Computed values

With r²SCAN, we obtain for H at the W(001)/TiN(001) coincidence interface (most stable interstitial site, one solute atom per 0.80 nm², matched at 8:9 surface cells, rotated by 45°, TiN strained by -0.2% and -0.2%) (remark: not checked against measurements; an idealized interface, with no sites tried inside the TiN) a ΔE_seg from a bulk W interstitial site (negative = attractive) of -1.22 eV.
With GGA-PBEsol, we obtain for H segregated at the Σ9 (221)[1-10] symmetric tilt grain boundary in bcc W (one solute atom per 0.90 nm²) (remark: the same calculation in r2SCAN missed its lab check) a lowest segregation energy, referenced to an interstitial site in bulk W (negative values favour segregation) of -0.99 eV.